According to r2SCAN, a complex of a Mg atom occupying a Ga lattice site and a Fe atom occupying a Ga lattice site in β-gallium(III) oxide (in its lowest form at each charge) (remark: the supercell may bias an open shell's anisotropy; not checked against measurements) has a lowest of the three principal elastic dipole components, charge -1, Fermi level pinned to the VBM (positive = lattice dilation) of 5.3 eV, a middle principal elastic dipole moment at charge -1, Fermi level at VBM (sign convention: positive expands the crystal) of 5.6 eV and a maximum principal elastic dipole, charge -1, EF − E_VBM = 0 (positive for expansion) of 6.1 eV.
According to ωB97M-V/C-PCM//B3LYP-D4, the aqueous oxidation of the Si-Si bond of SiH(OH)2-SiH3 (a cluster model of silicon) by H2O2 with F⁻ (3 further explicit waters, etchant at 1 mol/L, its parts already together, multistep oxidation) (remark: this method missed its lab check; the change with temperature is unreliable) has a log10 of the per-bond transition state theory rate in s⁻¹ at 80 °C with 1 M preformed etchant complex of 2.8.
According to r²SCAN molecular dynamics, the recoil ejection of SiO(CH3) from the surface of α-cristobalite SiO2(101) with 4.9 OCH3 per nm² (kick along the outward normal to the group SiO(CH3) as a whole, which has 3 Si-O bonds to the surface and whose Si lies 3.33 Å below the highest atom, 1.63 nm² cell at 0 K, one trajectory after a recoil of 31.68 eV) has a mag. moment on the SiO(CH3) (atomic spheres, 5.3 fs) of 0.00 μ_B, a mag. moment on the SiO(CH3) (atomic spheres, 10.56 fs) of 0.00 μ_B, a mag. moment on the SiO(CH3) (atomic spheres, 16.57 fs) of 0.24 μ_B, a mag. moment on the SiO(CH3) (atomic spheres, 24.12 fs) of 0.28 μ_B, a mag. moment on the SiO(CH3) (atomic spheres, 31.28 fs) of 0.05 μ_B and a mag. moment on the SiO(CH3) (atomic spheres, 40.07 fs) of 0.01 μ_B.
At the harmonic transition-state theory on rev-vdW-DF2 level, dissociation of adsorbed Si2H6 into 2 adsorbed SiH3 on Ru(10-15) at an O precoverage of 8.9 nm⁻² (1.35 nm² cell) (remark: this method missed its lab check on clean surfaces' barriers; it may split as it lands; the layer rearranges into a higher form than its reference, and a lower one may exist; the search may have missed a lower arrangement of the layer) shows a log10 of the forward rate constant in s⁻¹ at 200 °C of 7.7, a log10 of the forward rate constant in s⁻¹ at 300 °C of 8.6 and a log10 of the forward rate constant in s⁻¹ at 400 °C of 9.2.
According to LAK on r²SCAN geometries, a Zn atom (bonded to 5 O; 3.26 Å from the defect) at an O vacancy (charge +2; the missing O was bonded to 1 In, 1 Ga and 1 Zn; nearest metals Zn at 2.5 Å, In at 2.8 Å, Ga at 2.9 Å, Ga at 3.2 Å and Zn at 3.3 Å) in non-crystalline In–Ga–Zn oxide with [In]:[Ga]:[Zn] = 1:2:1 (remark: such values missed their lab check; a learned potential made the glass) has a QCC C_Q for Zn-67 of 22.3 MHz.
According to HSE06 ΔSCF on r²SCAN geometries, a complex of H in an interstitial position and a La atom occupying a Ca lattice site in fluorite calcium fluoride (charge 0, atom: F with 3 Ca at 2.26 to 2.39 Å and 1 La at 2.40 Å, 2.4 Å from the defect) (remark: such values missed their lab check, which had only other elements) has a F 1s core-level binding energy shift from the defect-free crystal of 0.24 eV.
At the RPBE//r²SCAN+rVV10 level, the etch step Cl(g) → Cl (on its neighbour Si), with none of the surface's bonds parted (the first reaction of Cl• near the Si-Si back bond of (*Si)2SiF2; once the site has reacted with 1 F2) on Si(100)-(2×1), with one F on each dimer atom (1.18 nm² cell) (remark: r2SCAN+rVV10 missed its lab check on barriers; a barrierless path may exist; a lower path may exist; another bond may react more easily; its electronic state is in doubt; semilocal DFT tends to lower or remove radicals' barriers; the etchant has already bound at the start; the path was followed in a higher electronic state; the saddle may be that of another motion) shows a forward activation energy, relative to the initial state (IS) of 0.08 eV.
According to ωB97X-D3(BJ), the gas-phase abstraction Rh(EtCp)(chd) + F → Rh(cyclo[CH2CHCHCHCHCH])(EtCp) + HF (chd: 1,3-cyclohexadiene) has a bond length r(C–H) (reactant 1, reacting bond) of 1.11 Å, a first-reactant Mayer bond order for the C–H bond that undergoes reaction of 0.94, a Hirshfeld stockholder charge of the first reactant's rhodium atom of 0.33 e and a Hirshfeld charge of the reaction-site C atom in the first reactant of -0.08 e.
According to r²SCAN on r²SCAN+rVV10 geometries, 2H-WSe2 (P63/mmc) with V on 12.5% of the W sites (2.0×10²¹ cm⁻³) (bulk layered crystal, periodic array of neutral dopants, at the undoped r2SCAN+rVV10 lattice, no spin-orbit coupling) (remark: not checked against measurements; the mass is rough, as the band is strongly mixed) has a Fermi-surface band velocity as a fraction of the undoped band's, corrected for folding by the dopant superlattice of 0.91.
According to HSE06, a complex of a Ga vacancy defect and a Zn atom occupying a Ga lattice site in GaN (gallium nitride) (net spin 3 μB at charge -1 and 2 μB at charge -2) (remark: the spin is unsure; the pair isn't bound at some charges; from an extrapolated curve; such barriers missed their lab check, and real ones can be far lower) has an electron capture barrier Eb (classical, CCD, initial charge state q = -1) of 0.52 eV.
According to r2SCAN, a Zn atom (bonded to 4 O; 3.26 Å from the defect) at an O vacancy (charge +2; the missing O was bonded to 3 Ga; nearest metals Ga at 2.7 Å, Ga at 2.7 Å, Ga at 3.3 Å, Zn at 3.3 Å and Ga at 3.3 Å) in amorphous Ga-Zn-O with Ga:Zn = 2:1 (remark: such values missed their lab check; a learned potential made the glass) has a QCC C_Q for Zn-67 of 39.5 MHz and an EFG tensor asymmetry of 0.21.
At the r2SCAN level, wurtzite Zn0.67Mg0.33O with Ca on 16.7% of the cation sites (stress-free, one quasi-random Zn24Mg16Ca8O48 cell, lowest unconstrained path found for polarization reversal in 48 formula units) (remark: not checked against measurements; its saddle is one of uniform reversal) shows a polarization reversal barrier of 26.9 meV per formula unit.
At the HSE06 on r²SCAN geometries level, an O atom (bonded to 4 In; 3.60 Å from the defect) at an O vacancy (charge 0; the missing O was bonded to 4 In; nearest metals In at 1.9 Å, In at 2.2 Å, In at 2.3 Å, In at 2.7 Å and In at 3.9 Å) in non-crystalline In–Ga–Zn oxide with [In]:[Ga]:[Zn] = 4:1:1 (remark: such values missed their lab check; a learned potential made the glass) shows a C_Q(¹⁷O) of -3.29 MHz.
At the r2SCAN level, a free-standing 1.69 nm thick (111) film of HfN (space group Fm-3m) (13 atomic layers, both faces Hf-terminated) (remark: magnetic here, unlike the bulk, perhaps spuriously) shows a separation of atomic planes 1 and 2 from the top after relaxation of 1.311 Å, a separation of atomic planes 2 and 3 from the top after relaxation of 1.230 Å and a separation of atomic planes 3 and 4 from the top after relaxation of 1.342 Å.
At the PBEsol (partly with r²SCAN force constants) + T-matrix and Boltzmann transport level, interstitial Cu in AlSb (space group F-43m) (charge +1, no free-carrier scattering, 1e20 defects/cm³) (remark: the same calculation in r2SCAN missed its lab check on dopants that give free carriers; the defect's scattering is probably a little low; rough, as an atom is too loosely held to be harmonic) shows an average phonon-defect scattering rate at 0.5 THz of 0.040 ns⁻¹, an average phonon-defect scattering rate at 1 THz of 1.3 ns⁻¹, an average phonon-defect scattering rate at 1.5 THz of 26 ns⁻¹, an average phonon-defect scattering rate at 2 THz of 45 ns⁻¹ and an average phonon-defect scattering rate at 3 THz of 47 ns⁻¹.
At the LAK on r²SCAN geometries level, an O atom (bonded to 3 In and 1 Zn at 2.02 to 2.31 Å) in non-crystalline In–Ga–Zn oxide with [In]:[Ga]:[Zn] = 2:1:2 (defect-free, quenched sample 6) (remark: such values missed their lab check; a learned potential made the glass) shows a C_Q(¹⁷O) of -2.28 MHz.
According to HSE06, a Si dangling bond (backed by three C) with added Br near the interface of nitrided SiO2 on the polar faces of 4H-SiC (0.7 Å into the 4H-SiC from interface 1, the Si face, (0001), of 4H-SiC against nitrided SiO2) (remark: one site in one model; the site was built around H, so may be tight; a lower structure may be missing; its depth differs with its charge; not checked against measurements) has a reaction energy ΔE for passivation with Br2 molecules as the atom reservoir (ΔE < 0 if exothermic, EF at midgap in 4H-SiC) of -2.07 eV and a HBr-based passivation reaction energy with 1/2 H2 by-product (negative if exothermic), Fermi energy at mid-gap of 4H-SiC of -1.52 eV.
According to DD-PBE0 on HSE06 geometries, Sr on La's site next to a vacancy of O in hexagonal La2O3 (space group P-3m1) (charge 0, spin 1/2, on the O site with 6 La at a mean 2.73 Å, about Cs symmetry, nucleus: La with 6 O at 2.30 to 2.76 Å, 3.93 Å from the atom with the most spin, mean of 2 alike) (remark: the isotropic part lacks core polarization) has a ¹³⁹La isotropic hyperfine coupling constant of 146 MHz and a ¹³⁹La dipolar hyperfine term A_dip (A∥ = A_iso + 2A_dip) of 22.4 MHz.
According to r²SCAN-D4//ωB97X-D3(BJ), the gas-phase protolysis Rh(CH2CHCH2)3 + CH3C(O)OH → Rh(CH2CHCH2)2(CH3C(O)O) + CH3CHCH2 (remark: the same calculation in ωB97M-V missed its lab check on activation energies; part of the path wasn't followed, so the barrier may be higher) has an enthalpy barrier at 298 K with respect to the free reactants on the singlet potential energy surface of 40.5 kJ/mol.
According to RPBE on r²SCAN geometries, Nb hopping between interstitial positions in TiSi2 (titanium disilicide) (space group No. 70) (axes a < b < c) (remark: not checked against measurements) has an energy cost of the true interstitial over the most stable form, where it replaces a host atom on its site of 0.41 eV.
At the optB86b-vdW on r²SCAN geometries level, Mn diffusing by the vacancy mechanism in NbSi2 (niobium disilicide) (space group No. 180) (on Nb's site, paired with a vacancy of Nb) (remark: the same calculation in r2SCAN missed its lab check; an upper bound; a lower path may be missing) shows an activation energy for diffusion with a frozen-in vacancy concentration of 4.43 eV.
At the G0W0@r²SCAN + r²SCAN relaxation energies level, a Rh atom occupying a La lattice site in rhombohedral LAO (remark: less sure for a partly filled d or f shell; r2SCAN misplaces the host's 4f levels; the host's gap may be too narrow; not converged with the cell's size; not checked against measurements) shows a (0/-) charge transition level above the VBM of 2.69 eV.
At the r²SCAN ΔSCF level, a complex of a C atom occupying an O lattice site and an Al atom occupying a Zr lattice site in monoclinic zirconium dioxide (space group No. 14) (charge +1, on the O site with 3 Zr at 2.05 to 2.16 Å, atom: Zr with 6 O at 2.05 to 2.31 Å and 1 C at 2.39 Å, 2.2 Å from the defect) (remark: such values missed their lab check, which had only other elements) shows a Zr 3d core-level binding energy shift from the defect-free crystal of -0.57 eV, a Zr 3d BE shift due to initial-state effects, relative to the perfect lattice of -0.27 eV and a screening contribution to the Zr 3d binding-energy shift with respect to the pristine crystal of -0.30 eV.
According to PBEsol, the band of the umbrella of CH3 bonded to three Mo (mixed with the antisymmetric deformation of CH3 bonded to three Mo; one mode per cell) at the reacting site after the step AlMe2(OiPr) → AlMe(OiPr)* + Me* on bare (110)-oriented Mo (1.1 nm² cell) (remark: such values missed their lab check in r2SCAN+rVV10; the product may have lower forms) has a band position (harmonic approximation) of 1179 cm^-1.
According to ωB97M-V/C-PCM//B3LYP-D4, the aqueous-phase H2O2/HF oxidation of the Si–Si bond in a SiH(OH)2-SiH3 cluster representing silicon (3 further explicit waters, etchant at 1 mol/L, its parts already together, multistep oxidation) (remark: this method missed its lab check) has a ΔG of the reactant complex vs. separated reactants (25 °C) of 16.2 kJ/mol, a free energy of the adduct intermediate relative to the isolated reactants at 25 °C of 69.8 kJ/mol, a ΔG(isolated reactants → TS2) at 25 °C (Si-O formation, Si-Si and O-O cleavage and 2 H transfers in TS2) of 93.6 kJ/mol and a relative free energy of the product complex (PC) at 25 °C, with the sum of the isolated reactants set to zero of -543.1 kJ/mol.
According to r²SCAN+rVV10, an In atom (bonded to 3 Cu of the surface) of reacted InI3 (split into In (on Cu) and 3 × I (on Cu)) on adsorbate-free Cu (111) facet (coverage 1.14 per nm²) (remark: other products may be lower) has a shortest In–Cu bond length to the surface of 2.69 Å, a maximum In–Cu bond distance to the substrate of 2.93 Å and a z − z(top heavy atom of the adsorbate-free surface) of 2.4 Å.
According to r²SCAN ΔSCF on r²SCAN+rVV10 geometries, a C atom (in C7H11NTi; bonded to H, 2 C and Ti; one of 5 alike) of the adsorbed product of the step O-H* + O-Ti(C5H5)(NMe2)2* → (O)2Ti(C5H5)(NMe2)* + HNMe2 (earlier: TiCp(NMe2)3 binds at O-H and loses NMe2 as HNMe2) on hydroxylated anatase TiO2(001), with 4.7 terminal OH per nm² (coverage 0.78 per nm²) (remark: its lab check passed, but had no case like this; the real surface's full reconstruction is left out; the product may have lower forms) has a C 1s BE (vs. E_vac of the adsorbate-free surface, one-point calibration to experiment) of 289.76 eV.
According to RPBE on rescaled rev-vdW-DF2 geometries, P incorporated interstitially just under the mixed Co–Si termination of CoSi2(110) (1.2 P atoms/nm², most stable site up to 2.15 Å deep) (remark: the same calculation in rev-vdW-DF2 missed its lab check on pure metals) has an E_abs = E(host + P) − E(host) − [E(PH3, gas) − 3/2 E(H2, gas)] of 2.61 eV and an energy referenced to phosphorus adsorbed on the surface of 3.29 eV.
At the TASK on r²SCAN geometries level, GaP (F-43m) with Se on 3.12% of the P sites (7.7×10²⁰ cm⁻³) (periodic array of neutral dopants, at the undoped r2SCAN lattice, no spin-orbit coupling) (remark: not checked against measurements) shows a ΔEV on doping (host-core aligned) of -0.059 eV, a Bloch character retained by the valence band edge of 99 %, a percentage contribution of selenium to the valence band maximum (VBM) of 1.8 %, a CBM energy of the doped crystal relative to the pristine CBM, after alignment at the host cores of -0.078 eV, a retained spectral weight at the conduction band minimum (CBM) of 90 % and a fraction of the conduction band edge state on selenium of 3.1 %.
According to r²SCAN ΔSCF on HSE06 geometries, an In atom (bonded to 5 O at 2.07 to 2.46 Å and 1 S at 2.68 Å; bonded to the added S; 0.9 Å into the amorphous HfO2 from the interface) at an O vacancy with added S (charge +6; 2.2 Å into the amorphous HfO2 from the interface) in a stack of a-HfO2/a-In2O3 stack (remark: atoms' shifts narrowly missed their lab check; one small model of the interface; includes a wider rearrangement of the stack) has an In 3d chemical shift relative to the same atom in the absence of the defect of 1.09 eV.
According to G0W0@ωB97X-D3(BJ)//ωB97X-D3(BJ), gaseous [NbF5]2 (name: niobium pentafluoride dimer) (remark: not checked against measurements) has an ionization energy of occupied level 7, counted from the highest, degenerate levels grouped of 17.7 eV, an ionization energy of occupied level 8, counted from the highest, degenerate levels grouped of 18.2 eV, an ionization energy of occupied level 9, counted from the highest, degenerate levels grouped of 18.3 eV, an ionization energy of occupied level 10, counted from the highest, degenerate levels grouped of 18.8 eV, an ionization energy of occupied level 11, counted from the highest, degenerate levels grouped of 19.3 eV and an ionization energy of occupied level 12, counted from the highest, degenerate levels grouped of 36.1 eV.
According to r2SCAN, diffusion of the pair of substitutional Zn and a vacancy on Si sites along the coincidence interface of tetragonal MoSi2(110) with Ti-terminated TiN(111) (matched at 4:9 surface cells, rotated by 0.1°, TiN strained by 0.9% and 0.6%) (remark: this method missed its lab check; an idealized interface; may be too low, as the bulk's cell is small) has a migration barrier in the easiest direction minus the bulk's, plus the segregation energy of -0.45 eV.